ZrWGa6 (C2/m), Ge substituting for Ga (next to 8 Ga, 3 W and 1 Zr), 16.7% Ge by DFT (PBE) -> density of states N(E) averaged over approximately E_F ± 0.4 eV 0.441 states/eV per atom
TaNbSSe3 (P3m1), indium on the tantalum site, site fraction 1/4 by PBE+D3(BJ) -> a 3.429 Å, cell parameter along the c axis 12.17 Å, average distance from the dopant site to its 6 nearest neighbors 2.727 Å, volume change per atom 2.709 %